Simulation summary

* Fr3RhF7 (P4/mbm): DFT (r2SCAN) formation energy -2.50 eV/atom
* SrYAlS4 (P21/m, no. 11): DFT (r2SCAN) nearest neighbours (Al–S) 2.20 Å, nearest neighbours (Y–S) 2.74 Å, nearest neighbours (Sr–S) 2.89 Å
* SrLaPd2Sb2 (P63/mmc, no. 194): r²SCAN+rVV10 colour CIELAB (L*) 70, colour CIELAB (a*) 0.00, colour CIELAB (b*) 3, colour CIELAB (C*) 3
* Zn2VO4 (Imma, no. 74): r²SCAN+U mean spins with what they induce (V) 1 μB
* PbCl4 (C2/c, no. 15): r²SCAN+rVV10 bulk modulus 10 GPa
* Fr2NpF6 (P-3m1, no. 164): DFT (r2SCAN) volume 22.0 Å³/atom
* BaPt5Ge2 (Immm): DFT (r2SCAN) field gradient Vzz (Ba) 3.34 ×10²¹ V/m², field gradient's asymmetry (Ba) 0.64, quadrupole coupling size (Ba) 19.1 MHz, highest NQR line (Ba) 10.2 MHz, field gradient Vzz (Ge) 9.38 ×10²¹ V/m², field gradient's asymmetry (Ge) 0.08
* Sr2Co2O5 (P4/mmm, no. 123): r²SCAN+U shifted to the HSE06 gap refractive index at 589 nm (across c) 2.41, refractive index at 589 nm (along c) 2.36